Crystal  Symmetry  Case  Functional  Remark  Result
Mo3Si  Pm-3n  dissolved Cu, rich limits set by the pure elements or spontaneous vacancies, ignoring other compounds  RPBE on r2SCAN geometries  the same calculation in r2SCAN missed its lab check; this route is in doubt  activation energy for Mo-vacancy-mediated diffusion at equilibrium under Mo-rich conditions, referenced to the most stable site 5.24 eV; activation energy for Mo-vacancy-mediated diffusion at equilibrium under Si-rich conditions, referenced to the most stable site 3.21 eV
amorphous multicomponent oxide with In, Ga and Zn cations in a mole ratio of 3:1:2  -  11 non-hydroxyl O atoms (those within 4 Å of the defect) at interstitial H (charge -1; as a hydroxyl; nearest metals In at 2.5 Å, In at 2.6 Å, Zn at 2.6 Å, Zn at 2.7 Å and Zn at 2.7 Å)  r²SCAN  not checked against measurements; a learned potential made the glass; metals trap two of the electrons, and in HSE06 such forms are almost never as stable as charge +1; includes a lasting rearrangement of the glass; without the cell's charged background, about 0.2 eV higher per unit of positive charge  average defect-induced change in the initial-state O 1s binding energy of the same atoms 0.08 eV